Computed values

[PBEsol on HSE06 geometries] c-BN, C at the B position (C_{B}), charge 0, spin 1/2, about C3v symmetry, nucleus: N with 4 B at 1.55 to 1.56 Å, 3.75 Å from the atom with the most spin, mean of 3 alike (remark: this charge is never the stable one): isotropic ¹⁴N hyperfine coupling a = 8.32 MHz, axial ¹⁴N hyperfine coupling b (A∥ = a + 2b) = 0.23 MHz, quadrupole coupling eQVzz/h of ¹⁴N = 0.06 MHz, net spin on the atom (in its Voronoi cell) = 0.006 electrons
[HSE06-D3//r²SCAN+rVV10] hexafluoroacetylacetone (enol) adsorbed on fluorinated α-Al2O3(0001), with 15.3 bridging F per nm², adsorbed as the whole molecule, 0.73 per square nanometre (remark: not checked against measurements): adsorption energy (negative if bound) = -0.49 eV
[HSE06 on r²SCAN+rVV10 geometries] Pca2₁ HfO₂ with 3.12% Be on cation sites, compensated by vacancies on 1.56% of O sites, stress-free boundary conditions, one quasirandom Hf₃₁BeO₆₃ simulation cell, whole-cell polarization switching that swaps polar and spacer layers (remark: another path to the same state is lower): calculated band gap (at the transition state) = 5.82 eV
[DD-PBE0 on HSE06 geometries] m-HfO₂, Al–vacancy defect pair (Al_{Hf}–V_{O}), charge +2, spin 1/2, on the O site with 3 Hf at a mean 2.08 Å, about C1 symmetry, nucleus: Hf with 7 O at 2.03 to 2.26 Å, 4.32 Å from the atom with the most spin (remark: the isotropic part lacks core polarization): isotropic ¹⁷⁷Hf hyperfine coupling a = 5.66 MHz, axial ¹⁷⁷Hf hyperfine coupling b (A∥ = a + 2b) = 1.45 MHz
[r2SCAN] a-Al₂O₃/a-InGa₃Zn₂O₈ interface with a nearby oxygen vacancy, 5.1 Å into the amorphous Al2O3 from interface 2, total charge 0, reaction: the O vacancy + H2 → 2 H on its cations (remark: one path at one site in one model; the reactants have a lower arrangement; only H's modes are counted; not checked against measurements): zero-point correction to the forward barrier (with hydrogen) = -0.054 eV, zero-point correction to the forward barrier (with deuterium) = -0.039 eV, zero-point correction to the reverse barrier (with hydrogen) = -0.077 eV, zero-point correction to the reverse barrier (with deuterium) = -0.055 eV, zero-point correction to the reaction energy (with hydrogen) = 0.023 eV, zero-point correction to the reaction energy (with deuterium) = 0.016 eV
[r²SCAN+rVV10] Si(001)-(2×1):H at an in-plane strain of −3.0%, reaction Si3H8(g) + H* → SiH3* + Si2H6(g) (exchange with a surface group; the molecule's Si atom gives one of its own H atoms to the leaving group, and takes the surface's) at a surface Si atom, A = 2.22 nm² per surface cell: zero-point correction to the activation barrier (from the adsorbed state) = -0.07 eV, zero-point correction to the transition-state energy (relative to the separated reactants) = -0.03 eV, zero-point correction to the adsorption energy before reaction = 0.04 eV, zero-point correction to the reaction energy (from the separated reactants to the separated products) = 0.00 eV
[HSE06 on r²SCAN geometries] amorphous InGaZnO4 of low density (5.53 g/cm³), Ga atom (bonded to 5 O; 3.91 Å from the defect) at an O vacancy holding one H (charge -1; as H on metal; the missing O was bonded to 2 In and 1 Ga; nearest metals In at 1.4 Å, In at 2.1 Å, Ga at 2.7 Å, Ga at 3.2 Å and Zn at 3.2 Å) (remark: such values missed their lab check; a learned potential made the glass; it may ionize in a larger cell; metals trap two of the electrons, and in HSE06 such forms are almost never as stable as charge +1; the sign means little, as η is near 1): quadrupole coupling C_Q of ⁷¹Ga = 21.4 MHz
[ωB97M-V//ωB97X-D3(BJ)] the gas-phase dissociative electron attachment e⁻ + SnFCl3 → SnFCl2⁻ + Cl (remark: not checked against measurements): thermochemical threshold energy at 0 K = -0.54 eV
[PBEsol on HSE06 geometries] antiferrodistortive SrTiO₃, Al at the Ti position (Al_{Ti}), charge 0, spin 1/2, about C1 symmetry, nucleus: O with 2 Ti at 1.91 to 2.04 Å and 2 Sr at 2.65 to 2.73 Å, 2.72 Å from the atom with the most spin (remark: this charge is never the stable one; some of the distortion may be the host's own): isotropic ¹⁷O hyperfine coupling a = -4.21 MHz, axial ¹⁷O hyperfine coupling b (A∥ = a + 2b) = -10.9 MHz, quadrupole coupling eQVzz/h of ¹⁷O = -1.10 MHz, net spin on the atom (in its Voronoi cell) = 0.070 electrons
[optB88-vdW//PBE0-D3(BJ)] gas-phase reaction Cu(hfac)2 → Cu(hfac)(CF3) + CF3C(O)CHCO, hfac: hexafluoroacetylacetonate (remark: not checked against measurements): reaction enthalpy at 298 K = 204.4 kJ/mol
[r²SCAN-D4//PBE0-D3(BJ)] gas-phase reaction SiBr3N(CH3)2 → SiBr2N(CH3)2 + Br (remark: not checked against measurements): reaction enthalpy at 298 K = 361.3 kJ/mol
[r2SCAN] amorphous mixed oxide of indium, gallium and zinc in the atomic proportions 1:3:2, Ga atom (bonded to 4 O at 1.78 to 1.88 Å), sample 3, generated by quenching, no defect introduced (remark: such values missed their lab check; a learned potential made the glass): quadrupole coupling C_Q of ⁷¹Ga = -18.6 MHz, field-gradient asymmetry η = 0.84